Calculated properties

amorphous SiO₂ surface with an OH density of 4.1 nm⁻², reaction O-H* + HfCp2Me2 → O-Hf(C5H5)2Me* + CH4 (HfCp2Me2 = bis(cyclopentadienyl)dimethylhafnium) at a full inhibitor layer of trimethoxy(propyl)silane (bound by Si(nPr)(OMe)3 + H* → SiC5H13O2* + CH4O; 2.8 per nm²), 1.45 nm² cell, gas at 10 Pa
functional: transition-state theory on optB88-vdW//r²SCAN+rVV10
remark: not checked against measurements; from a constrained structure, not a true saddle; one patch of a glass that a learned potential made; the slab has a lower form; with estimated vibrations
log10 of the rate constant of the reaction from the adsorbed state in s⁻¹ (250 °C): -33.1